DFT results

[PBEsol] EuCu2Sn2 (C2/m, monoclinic): lowest zone-center optical phonon frequency (negative if imaginary) = 83.36 cm-1
[PBEsol] thortveitite (Sc2Si2O7) (C2/m), +2.4% biaxial strain in the (001) plane, other dimensions held: lowest zone-center optical phonon frequency (negative if imaginary) = 139.0 cm-1, relative permittivity εr (electronic contribution, averaged over directions) = 3.614, orientationally averaged refractive index in the long-wavelength limit = 1.901 [observed: unstrained Sc2Si2O7 (thortveitite, C2/m): refractive index 1.809 (single crystal, at 589 nm, greatest principal value)]